First-principles data

With optB88-vdW//rev-vdW-DF2, we obtain for the splitting of surface-bound TaI$_5$ into adsorbed TaI$_4$ and one iodine adatom on the silicon-terminated (10$\bar{1}$2) face of TaSi$_2$ precovered with 7.9 chlorine atoms per square nanometer (1.53 nm² cell) (remark: the same calculation in rev-vdW-DF2 missed its lab check on clean surfaces' barriers; the surface itself rearranges; counts from the reactant's rearranged layer; the top may be too high, as its layer is in a higher form than the reactant's; may include a further rebuilding of the surface; the clean surface was searched harder than the layer; only an estimate, as no saddle converged; it binds differently on the clean surface; the clean surface's value is doubtful) a TS energy shift, covered minus clean surface, gas-referenced of 2.52 eV.
Calculations on the reaction CH3CH2I* → CH2CH2I* + H* on Ru(0001) precovered with 9.8 O per nm² (1.02 nm² cell) with rev-vdW-DF2 (remark: this method missed its lab check on clean surfaces' barriers; the barrier may be too high, as the path starts above the reactants' lowest state; the clean surface's value is doubtful) yield a TS energy shift, covered minus clean surface, gas-referenced of 1.33 eV.
Calculations on the reaction SiHCl3* → SiCl3* + H* on Si-terminated tetragonal MoSi2(112) precovered with 1.8 C6H6 per nm² (1.65 nm² cell) with r2SCAN+rVV10//rev-vdW-DF2 (remark: the same calculation in rev-vdW-DF2 missed its lab check on clean surfaces' barriers; only an estimate, as no saddle converged; the clean surface's cell may differ in width) yield a TS energy shift, covered minus clean surface, gas-referenced of -0.20 eV.
With rev-vdW-DF2, we obtain for the reaction Ir(C2H4)2(Cp)* → Ir(cyclo[CCHCHCHCH])(C2H4)2* + H* on Ir(211) precovered with 7.7 NH per nm² (1.82 nm² cell) (remark: this method missed its lab check on clean surfaces' barriers; it binds differently on the clean surface) a TS energy shift, covered minus clean surface, gas-referenced of 3.50 eV.
Calculations on Rh(CH$_2$CHCH$_2$)(CO)$_2$(ads) → Rh(CH$_2$CHCH)(CO)$_2$(ads) + H(ads) on Rh(211) at a NH precoverage of 7.5 nm⁻² (1.07 nm² cell) with RPBE//rev-vdW-DF2 (remark: the layer rearranges into a higher form than its reference, and a lower one may exist; it binds differently on the clean surface) yield a TS energy shift, covered minus clean surface, gas-referenced of 3.05 eV.
With rev-vdW-DF2, we obtain for the dissociation of adsorbed H$_2$ into 2 H adatoms on Mo(321) with C$_6$H$_6$ preadsorbed at 1.8 nm⁻² (1.67 nm² cell) (remark: this method missed its lab check on clean surfaces' barriers; the clean surface's cell may differ in width) a TS energy shift, covered minus clean surface, gas-referenced of 0.10 eV.
With rev-vdW-DF2, we obtain for the reaction Ni(iPr-dad)2* → Ni(CH3CH(CH3)NCHCHNC(CH3)CH3)(iPr-dad)* + H* on Ni/Si-terminated NiSi(111) precovered with 2.6 Si per nm² (1.54 nm² cell, iPr-dad: 1,4-diisopropyl-1,4-diazabutadiene) (remark: this method missed its lab check on clean surfaces' barriers; DFT didn't follow the whole path; it binds differently on the clean surface) a TS energy shift, covered minus clean surface, gas-referenced of 0.07 eV.
With rev-vdW-DF2, we obtain for the reaction MoBr$_4$* + H* → MoBr$_3$* + HBr* on Si-terminated Mo$_3$Si(110) precovered with 14.8 H per nm² (1.35 nm² cell) (remark: this method missed its lab check on clean surfaces' barriers; the barrier may be too high, as the path starts above the reactants' lowest state; the layer rearranges into a higher form than its reference, and a lower one may exist; the clean surface's value is doubtful) a TS energy shift, covered minus clean surface, gas-referenced of 1.27 eV.